Computed values

formula; symmetry; method; result
Zr2Co2Zn3; C2/m; r²SCAN; "average QTAIM atomic volume of Zr 14.8 Å³; average QTAIM atomic volume of Co 15.9 Å³; average QTAIM atomic volume of Zn 15.5 Å³"
La2MgIr5B2; P4/mbm; r²SCAN; "PDOS(EF) of lanthanum 5d orbitals per eV per atom of La 0.20; PDOS(EF) of lanthanum 4f orbitals per eV per atom of La 0.035; PDOS(EF) of iridium 5d orbitals per eV per atom of Ir 0.31; PDOS(EF) of boron 2p orbitals per eV per atom of B 0.17"
C18H18Cl2F4N2Pd; P-1; r²SCAN+rVV10; "mean Bader effective charge QB of N -1.27 e; mean Bader effective charge QB of H 0.09 e; mean Bader effective charge QB of Pd 0.73 e; mean Bader effective charge QB of C 0.23 e; mean Bader effective charge QB of Cl -0.58 e; mean Bader effective charge QB of F -0.69 e"
ZnInGaTe4; I-4; r²SCAN shifted to the HSE06 gap + SOC; "long-wavelength index of refraction 2.94; high-frequency dielectric constant 8.64; 589 nm refractive index 3.51; long-wavelength birefringence 0.010; refractive-index anisotropy at 589 nm 0.035; direct absorption edge (α = 1 μm⁻¹) 1.73 eV"
SrYNpO6; P-31c; r²SCAN shifted to the HSE06 gap + SOC; "direct absorption edge (α = 1 μm⁻¹) 2.93 eV; computed absorption onset relative to the band gap 0.03 eV; direct absorption edge (α = 10 μm⁻¹) 4.32 eV; coefficient of direct absorption for 589 nm light 0.00 per μm; η_max of an ideal 0.5 μm thick solar cell (direct transitions only) 4.9 %"
VCoCuAl; F-43m; r²SCAN; "L* value 74; colour parameter a* 1; CIE 1976 b* coordinate -5; CIELAB chroma 5"
ordered CaIn0.5Ga3.5; P-4m2; r²SCAN; "imaginary part of the interband dielectric function at 3 eV 22; imaginary part of the interband dielectric function at 5 eV 5.0"
Ca2Ag5Al5; Pmmm; r²SCAN; (ρλ)_max (worst transport axis) 19.1 ×10⁻¹⁶ Ω m²